Crystal  Symmetry  System  Method  Remark  Result
the gas-phase dissociative ionization e⁻ + RuCp2 → RuCp⁺ + Cp + 2 e⁻  -  -  B2GP-PLYP-D3(BJ)//ωB97X-D3(BJ)  not checked against measurements  thermochemical threshold energy at 0 K 11.89 eV
aqueous complexation of [Cd(H2O)7]²⁺ by C2H8N2 yielding [Cd(C2H8N2)(H2O)4]²⁺ + 3 H2O  -  ligand, in any protonation state: ethylenediamine  r2SCAN-D4/SMD//B3LYP-D4 with no outer waters  the same calculation in ωB97M-V/SMD missed its lab check; the method's mean absolute error on like measurements is 8.8 log units  log10 of the binding constant at 25 °C 11.2
amorphous SiOCN with 11% H (modelled as Si40O40N18C10H14)  -  reaction Si-C + H2O → Si-OH + H-C of one molecule with one Si-C bond, at one 1.98 Å bond picked for a low transition state and for a low product, with the attacked Si bonded to 2 O, 1 N and 1 C, and the leaving C to 2 H and 2 Si at angles of 97°, 109° and 140° to the bond  r2SCAN on r2SCAN+rVV10 geometries  not checked against measurements; the glass is a bond-switching model  energy of the molecule beside the bond before it reacts (relative to the free gas and the empty glass) -0.47 eV
the aqueous cleavage of the Y-O bond of YCl2(H2O)-OY(OH)2(H2O) (a cluster model of Y2O3) by H3PO4  -  3 further explicit waters, etchant at 1 mol/L, a path on which the metal first binds the new group  ωB97M-V/C-PCM//B3LYP-D4  this method missed its lab check; includes the metal's uptake of water; the metal may hold too few waters; forms with a further bridge, which can be much lower, were left out  Gibbs energy of the product complex relative to the separated reactants (25 °C) -180.5 kJ/mol
the gas-phase dissociative ionization e⁻ + SiH2FI → SiH2I + F⁺ + 2 e⁻  -  -  PBE0-D3(BJ)//ωB97X-D3(BJ)  not checked against measurements  thermochemical threshold energy at 0 K 23.58 eV
the aqueous cleavage of the Si-H bond of SiH(SiH3)2-H (a cluster model of silicon) by NH3  -  3 further explicit waters, etchant at 1 mol/L, direct path with no adduct  ωB97M-V/SMD//B3LYP-D4  this method missed its lab check  electronic energy of the reactant complex relative to the separated reactants -21.2 kJ/mol; electronic energy of the intermediate relative to the separated reactants (with the bond broken and a new group on the center) 108.5 kJ/mol; electronic energy of the second transition state relative to the separated reactants (H transfer) 111.9 kJ/mol; electronic energy of the product complex relative to the separated reactants -8.2 kJ/mol
otherwise H-covered Si(110)  -  band of the antisymmetric Ge-H stretch of GeH3 bonded to Ge (one mode per cell) at the reacting site before the step GeH3* → GeH* + H2(g) (at two bonded surface atoms (Ge-GeH3 and Ge-H)), 1.3 nm² cell  PBEsol  not checked against measurements  infrared intensity (per cell, field normal to the surface) 0.2 km/mol
a-InGaZnO4 at a low density of 5.24 g/cm³  -  Ga atom (bonded to 4 O; 2.05 Å from the defect) at an O vacancy (charge +2; the missing O was bonded to 1 Ga and 3 Zn; nearest metals Zn at 1.8 Å, Ga at 2.0 Å, Zn at 2.8 Å, Zn at 2.8 Å and In at 3.5 Å)  LAK on r2SCAN geometries  such values missed their lab check; a learned potential made the glass; includes a lasting rearrangement of the glass  quadrupole coupling C_Q of ⁷¹Ga 15.0 MHz
CH2CHCH2* → CH2CHCH* + H* on Ni/Si-terminated NiSi(111)  -  -  optB88-vdW//rev-vdW-DF2  the same calculation in rev-vdW-DF2 missed its lab check; the barrier may be too low, as DFT didn't follow the whole path  activation barrier from the adsorbed reactant 1.38 eV
bare Mo(110)  -  reaction Mo(NMe2)4 → Mo(NMe2)3* + NMe2* (Mo(NMe2)4 = tetrakis(dimethylamido)molybdenum) at a full inhibitor layer of acetic acid (bound by AcOH → C2H3O* + O* + ½ H2; 3.9 per nm²), less one molecule per cell,, 1.54 nm² cell  rev-vdW-DF2//r2SCAN+rVV10  not checked against measurements  transition-state energy (relative to the separated reactants) -0.98 eV; shift of the transition-state energy by the inhibitor (inhibited less uninhibited surface, each at its best site) 2.86 eV; reaction energy (from the separated reactants to the adsorbed products) -1.64 eV
ferroelectric LiNbO3  #161  point defect P_i, in the growth that favours it most, with chemical potentials relative to the elements of -0.66 eV for P  r2SCAN with HSE06 band edges  a lower state may be missing; an unsure finite-size correction; not checked against measurements  formation energy with Fermi level at valence band top (charge +5) -14.98 eV; formation energy with Fermi level in mid gap -2.41 eV
amorphous In-Ga-Zn oxide (In:Ga:Zn = 10:1:1)  -  mean spectrum of 8 random O atoms, defect-free, quenched sample 4, 1 eV broadening, energy scale calibrated to ZnO's measured peak  LAK with a full core hole on r2SCAN geometries  not checked against measurements; a learned potential made the glass  peak cross-section of the O K-edge absorption (1st of 2 peaks) 0.88 Mb; peak cross-section of the O K-edge absorption (2nd of 2 peaks) 0.64 Mb
gaseous RhCl3  -  name: rhodium trichloride  CCSD(T)//ωB97X-D3(BJ)  not checked against measurements; a ground state's spin is unsure; not a one-electron transition, so may not be a spectrum's first strong band  anion vertical detachment energy 4.74 eV
gaseous WCl5(AsH3)  -  name: (arsine)pentachlorotungsten  binary-encounter-Bethe (BEB) theory on Hartree-Fock orbitals with an ωB97M-V threshold  not checked against measurements; its ionization threshold is unsure; Hartree-Fock's electronic state may differ from DFT's  electron-impact ionization rate coefficient (Maxwellian electrons, kT = 2 eV) 4.3e-16 m³/s; electron-impact ionization rate coefficient (Maxwellian electrons, kT = 3 eV) 4e-15 m³/s; electron-impact ionization rate coefficient (Maxwellian electrons, kT = 5 eV) 2.9e-14 m³/s; electron-impact ionization rate coefficient (Maxwellian electrons, kT = 10 eV) 1.6e-13 m³/s
clean α-Al2O3(0001) surface  -  ordered monolayer of the amine C4H11N (R-NH2 → RNH2*, R = butyl), 3.41 molecules per nm², 2 per cell  BEEF-vdW on rev-vdW-DF2 geometries  this kind of calculation missed its lab check; such changes were mostly too negative  change in work function on coating (the step in the vacuum level, with no band bending) -2.28 eV
the gas-phase dissociation HfFCl2 → HfFCl + Cl  -  -  CCSD(T)//ωB97X-D3(BJ)  not checked against measurements; spin-contaminated  bond dissociation energy at 0 K 5.10 eV
rutile-type TiO2 with 2 substitutional Al on the Ti sublattice and 1 vacancy on the O sublattice per 8-formula-unit cell  -  lowest arrangement found, (101) film at +1% biaxial strain, space group P1, the ideal rutile cell's axes, single domain at 0 K and fixed strain  r2SCAN+rVV10 with PBEsol's Born charges and ε∞  this method missed its lab check; undoped rutile TiO2 comes out much too soft  permittivity between fields of ±1 MV/cm (normal to the film) 59.5; polarization induced by 1 MV/cm (normal to the film, in the stiffer sense) 5.07 μC/cm²; energy density stored at 1 MV/cm (normal to the film, in the stiffer sense) 2.49 J/cm³
HfO2:Ce in the polar orthorhombic phase at 6.25% cation substitution, the dopants filling adjacent (010) cation planes in turn  -  stress-free, Hf30Ce2O64 cell  r2SCAN  not checked against measurements  mean optical permittivity 4.86
exchange reaction RhCl(PF3)2(g) + BH3(g) → RhH(PF3)2(g) + BH2Cl(g)  -  -  PW6B95-D3(BJ)//ωB97X-D3(BJ)  not checked against measurements  reaction enthalpy at 298 K -5.5 kJ/mol
C2H6* → 2 CH3* on Rh(111)  -  -  rev-vdW-DF2  -  C-C distance in the transition state (breaking bond) 1.88 Å; magnitude of the transition state's imaginary frequency (rigid slab) 594 cm-1; net Bader charge on the adsorbate in the transition state -0.01 e; zero-point correction to the forward barrier -0.18 eV
amorphous gallium-zinc oxide (2:1 Ga:Zn)  -  O atom (bonded to 2 Ga and 1 Zn; 2.42 Å from the defect) at interstitial H (charge -1; as H on metal; nearest metals Ga at 1.6 Å, Ga at 1.9 Å, Ga at 2.6 Å, Zn at 2.7 Å and Zn at 3.2 Å)  HSE06 on r2SCAN geometries  such values missed their lab check; a learned potential made the glass; usually not the lowest form at this charge; the sign means little, as η is near 1  quadrupole coupling C_Q of ¹⁷O 3.87 MHz
4H-SiC  -  C_Si–C_i center, 4H polytype, charge +1, Cs symmetry, local vibrational mode: the 4th highest of 7  r2SCAN  may lie within the host's longitudinal optical band  isotope shift of the harmonic wavenumber (¹³C in place of ¹²C at both of the defect's C) -10.4 cm-1
the reaction NH2NH* → NH2N* + H* on N/Ti-terminated TiN(100)  -  -  rev-vdW-DF2  -  N-H distance in the transition state (breaking bond) 1.50 Å; magnitude of the transition state's imaginary frequency (rigid slab) 417 cm-1; net Bader charge on the adsorbate in the transition state -0.45 e; zero-point correction to the forward barrier -0.11 eV
hydroxylated monoclinic ZrO2(-111) surface (4.5 bridging OH/nm²)  -  surface Zr atom (bonded to 6 O, and to O of the adsorbate; 1.6 Å below the adsorbate-free surface's top heavy atom; one of 2 alike) beside intact adsorbed HCOOH, coverage 0.75 per nm²  r2SCAN on r2SCAN+rVV10 geometries  at best metastable, as a reacted form is lower; a bond of the surface opens  Bader charge of Zr (ground state) 2.63 e; Bader charge of Zr (with the core hole, counting its charge) 2.67 e